DFT results

r2SCAN gives vacant O site in amorphous In–Ga–Zn oxide (In:Ga:Zn = 2:1:2) (27 sampled sites that can trap electrons, Fermi level at the conduction band minimum) (remark: a learned potential made the glass; not checked against measurements) a site fraction with stable q = 0 of 11 %.